compound  space group  case  functional  remark  result
Ca₃YHf₂As₆  C2/m, No. 12  -  HSEsol  -  computed electronic band gap 0.00 eV
Ti₄Ni₂P₃  Amm2, No. 38  zirconium replacing titanium (site 1 of 3), on 1 of 16 sublattice sites  HSE06  -  electronic density of states near the Fermi level (within about 0.4 eV) 0.353 states/eV per atom
Mn₂GeS₄  Fd-3m, No. 227  neutral germanium-on-manganese antisite, 28-atom cell, chemical potentials of the pure elements  r²SCAN  -  E_f 2.08 eV
Y₂CuZnAs₂O₂  P-4m2, No. 115  -  HSE12  -  electronic density of states near the Fermi level (within about 0.4 eV) 0.132 states/eV per atom
BeZn₂STe₂  P6₃mc, No. 186  chlorine replacing sulfur, on 1 of 8 sublattice sites  HSE06  -  computed largest energy gap near the Fermi level 1.332 eV; computed energy of the lowest unoccupied state relative to the highest occupied state 0.000 eV
Cd₂HgTe₃  Cc, No. 9  aluminum replacing mercury, on 1 of 6 sublattice sites  SevenNet-l3i5+D3(BJ) (machine-learned potential)  -  substitution energy -0.53 eV
Rb₃K₂AgSb₂  R-3m, No. 166  (11-20)-oriented surface, t_film = 9.1 Å  MS-B86bl  -  E_vac − E_CBM 2.11 eV
La₅Lu₃Si₈O₂₈  P1, No. 1  -  PBEsol  -  volume 12.9 Å³/atom
PdPt₄Te  Cm, No. 8  -  PBEsol  -  heat of formation -0.04 eV atom⁻¹
SbSeCl  -  sulfur replacing chlorine in a sheet, on 1 of 12 sublattice sites  PBEsol  doubtful  vacuum work function 5.66 eV
Nb₂GaN  P6₃/mmc, No. 194  neutral interstitial argon atom, 32-atom host supercell  PBEsol  -  electronic density of states near the Fermi level (within about 0.4 eV) 0.478 states/eV per atom
La2ZnO2  I4/mmm  neutral O vacancy, 25-atom cell  r²SCAN  -  mean radial shift ⟨Δr⟩ of the defect's first neighbours (negative if inward) 0.094 angstrom; largest atomic shift in the host crystal 0.127 angstrom
Mg₆RhBi₂  P-62m, No. 189  (10-10)-oriented surface, t_film = 7.0 Å  PBEsol  -  surface formation energy 0.54 J/m^2
Sr₂CaWN₄  Pmn2₁, No. 31  tantalum replacing tungsten, on 1 of 4 sublattice sites  TASK  -  total magnetization of the cell 1 Bohr magnetons; highest spin moment of any atom 0.299 Bohr magnetons
rock-salt SrPo  -  (001)-oriented surface, t_film = 6.8 Å  HSE06  -  surface formation energy 0.26 J/m^2
AuCuSi₂  P2/m, No. 10  neutral gold-on-silicon antisite, 32-atom host supercell  r²SCAN  -  electronic density of states near the Fermi level (within about 0.4 eV) 0.221 states/eV per atom
Hf₂CuGe₂  C2/m, No. 12  (010)-oriented surface, t_film = 7.6 Å  r²SCAN  -  surface formation energy 2.06 J/m^2
Pt3Sn2  Cmcm  Cd substituting for Sn (7-fold site), 1 in 12  rev-vdW-DF2  -  electronic density of states near the Fermi level (within about 0.4 eV) 0.405 states/eV per atom
Cd₃Ga₂HfO₈  Cm, No. 8  neutral oxygen monovacancy (site 2 of 8), 28-atom cell, chemical potentials of the pure elements  MACE-MPA-0+D3(BJ) (machine-learned potential)  -  E_f 4.51 eV
Ca2MgWO6  P21/c  -  HSE06  -  computed direct band gap 5.051 eV
HfSSe  C2/m, No. 12  ultrathin sheet, N = 2 layers  rVV10  -  hole effective mass (harmonic mean over directions) 0.197 m_e
Ba₅La₃S₈  R-3m, No. 166  bromine replacing sulfur (next to 4 Ba and 2 La), on 1 of 16 sublattice sites  BLYP  doubtful: it includes the strain energy of another functional's geometry  substitution energy 1.40 eV
MnAlB  C2/m, No. 12  (010)-oriented surface, t_film = 7.3 Å  r²SCAN+rVV10  -  electronic density of states near the Fermi level (within about 0.2 eV) 0.373 states/eV per atom; spin polarization near EF -49.86 %; highest spin moment of any atom 2.842 Bohr magnetons
RuAl₂  Fddd, No. 70  antimony replacing ruthenium, on 1 of 8 sublattice sites  PBEsol  -  substitution energy 5.49 eV
NbPd₁₄Al  P4/mmm, No. 123  -  r²SCAN  -  length of lattice vector a 5.539 angstrom; length of lattice vector c 7.786 angstrom
Ti₆ZnSn  P4/mmm, No. 123  -  r²SCAN  -  volume 17.0 Å³/atom
Zr₄OsRu₃Fe₄Sn₄  P-43m, No. 215  -  HSE06  -  volume 15.7 Å³/atom
Ca₂AgIn  Fm-3m, No. 225  (110)-oriented surface, t_film = 5.3 Å  PBEsol  -  average nearest-neighbour interatomic distance 3.001 angstrom; z_max − z_min of the slab's atomic positions 2.918 angstrom; shortest nearest-neighbor distance 2.950 angstrom
MgIn₅Se₈  I-4m2, No. 119  neutral selenium monovacancy (next to 3 In and 1 Mg), 28-atom cell, chemical potentials of the pure elements  PBEsol  -  E_f 2.55 eV
CaGeN  P4/nmm  neutral Ge vacancy, 24-atom cell  HSE06  -  electronic density of states near the Fermi level (within about 0.4 eV) 0.158 states/eV per atom
TiPd₂  I4/mmm, No. 139  nickel replacing palladium, on 1 of 18 sublattice sites  r²SCAN  -  length of lattice vector a 3.243 angstrom; length of lattice vector c 8.629 angstrom; average distance from the impurity site to the 14 nearest atoms 2.865 angstrom; change in cell volume per atom -1.025 %
Mg2LaZn4  I4/mmm  -  PBEsol  -  heat of formation -0.22 eV atom⁻¹